Calculated properties

crystal	case	method	remark	result
a-SiO2 slab with 4.1 surface OH per nm²	bis(ethylbenzene)molybdenum adsorbed on a full inhibitor layer of acetic acid (bound by AcOH + OH* → C2H3O2* + H2O; 3.4 per nm²), supercell area of 1.45 nm²	r2SCAN+rVV10	not checked against measurements; one patch of a glass that a learned potential made; the slab has a lower form	molecular adsorption energy (negative if bound) -0.70 eV
cubic CeO2	Ta-for-Ce substitution (Ta_Ce)	DFT-r2SCAN	-	distance from the Ta atom to its nearest neighbour, O (charge +1) 1.94 Å; displacement of the Ta atom from the lattice site (charge +1) 0.02 Å
gas-phase reaction InCl2Br → InCl2 + Br	-	PBE0-D3(BJ)	-	In-Br distance to the leaving ligand in the reactant 2.428 Å; total Wiberg-Mayer bond order to the leaving ligand 1.00; relaxed force constant of the bond that breaks 201 N/m; Bader charge on the leaving ligand in the reactant -0.47 e; electronic dissociation energy to unrelaxed fragments 324 kJ/mol
monoclinic HfO2	Ti interstitial (Ti_i), charge -1, spin 1/2, about C1 symmetry, nucleus: Ti with 6 O at 2.05 to 2.64 Å and 3 Hf at 2.51 to 2.79 Å, part of the defect and with the most spin	r2SCAN on HSE06 geometries	not checked against measurements	quadrupole coupling eQVzz/h of ⁴⁷Ti 57.3 MHz
amorphous Al2SiO5	reaction Si-O + NH3 → Si-NH2 + H-O of one molecule with one Si-O bond, at one 1.57 Å bond picked as typical, with the attacked Si bonded to 4 O, and the leaving O to 1 Si and 1 Al at an angle of 162° to the bond	r2SCAN+rVV10	barely checked against measurements; a learned potential made the glass; other bonds change too; probably about 0.2 eV too low, to judge by coupled cluster on molecules; the search is unsure in glasses with a metal; includes the molecule's move from another atom, where it may react more easily; the attacked bond doesn't fully break	activation barrier (from the molecule's lowest state beside the bond) 3.80 eV
bare (110) face of tungsten	reaction [C6H5N]H* + Mo(NtBu)2(NMe2)2 → [C6H5N]Mo(NtBu)2(NMe2)* + HNMe2 (Mo(NtBu)2(NMe2)2 = bis(tert-butylimido)bis(dimethylamido)molybdenum) at a full inhibitor layer of aniline (bound by aniline → C6H6N* + ½ H2; 2.0 per nm²), supercell area of 1.48 nm²	rev-vdW-DF2//r2SCAN+rVV10	not checked against measurements	reaction energy (from the separated reactants to the adsorbed products) -0.91 eV; reaction energy (from the separated reactants to the separated products) -0.99 eV
fluorine substituting for oxygen in amorphous InGaZnO4 generated with a cooling rate of 270 K/ps	parent site O, CN = 3: Ga (1.82 Å), In (2.13 Å), In (2.18 Å)	DD-PBE0	a learned potential made the glass; not checked against measurements; one site in one model	reaction energy of filling the O vacancy (negative if favourable) (from ½F2, charge 0 when empty and +1 when filled, Fermi level at the conduction band minimum) -4.01 eV; reaction energy of filling the O vacancy (negative if favourable) (from ½F2, charge +2 when empty and +1 when filled, Fermi level at the conduction band minimum) -5.14 eV
amorphous Al2O3 surface with 7.2 F atoms per nm²	reaction Ru(tmm)(CO)3 → Ru(tmm)(CO)2* + CO (Ru(tmm)(CO)3 = tricarbonyl(trimethylenemethane)ruthenium), lateral cell area 1.11 nm², under 10 Pa of gas	transition-state theory on HSE06-D3(BJ)//r2SCAN+rVV10	r2SCAN+rVV10 missed its lab check on sticking probabilities; one patch of a glass that a learned potential made; the slab has a lower form	Arrhenius activation energy of the reaction from the adsorbed state (250 °C) 1.72 eV; log10 of the rate constant of the reaction from the adsorbed state in s⁻¹ (250 °C) -3.5; log10 of the reverse rate constant in s⁻¹ (250 °C) 10.1; log10 of the reaction probability per collision (250 °C) -11.6